DFT results

Within PET-OMat-S+D3(BJ) (machine-learned potential), ordered Cd0.75Zn0.25Se0.625Te0.375 (P3m1, no. 156) is found to have a G_Hill of 14.55 GPa, a Young's modulus (Voigt–Reuss–Hill average) of 39.57 GPa, a single-crystal elastic constant C11 of 65.40 GPa, a single-crystal elastic constant C12 of 38.50 GPa, a single-crystal elastic constant C13 of 33.34 GPa and a single-crystal elastic constant C33 of 83.83 GPa.
Within MS1, Au3Cu5 (Cmmm, no. 65) is found to have a formation energy per atom of -0.08 eV atom⁻¹.
Zr6Al2P (P-62m) was studied in DFT (LDA), where its computed band gap equals 0.00 eV.
Within DFT-r2SCAN, chalcopyrite-type CuPN2 (-3.6% uniaxial strain along [001]) is found to have an atomic volume of 9.5 Å^3/atom.
In2Al5As6Sb (R3m, no. 160) (-2.25% biaxial strain in the (0001) plane, other dimensions held) was studied in DFT-r2SCAN, where its energy difference ΔE with respect to the unstrained lattice equals 13.53 meV/atom and its average in-plane stress (tensile positive) equals -3.915 GPa.
TaMoW2 (Fm-3m, no. 225) was studied in PET-OMAD-S (machine-learned potential), where its G_Hill equals 94.99 GPa, its Young's modulus (Voigt–Reuss–Hill average) equals 254.0 GPa, its single-crystal elastic constant C11 equals 397.8 GPa, its single-crystal elastic constant C12 equals 190.8 GPa, its single-crystal elastic constant C44 equals 89.71 GPa and its Poisson's ratio (Voigt–Reuss–Hill average) equals 0.337.
Within DFT-HSE06, ScCu2Ga3 (P6/mmm, no. 191) is found to have a bulk modulus B of 100 GPa.
MgTa3B8 (P6/mmm) was studied in DFT-PBEsol, where its intrinsic resistivity at 300 K equals 18.1 μΩ cm.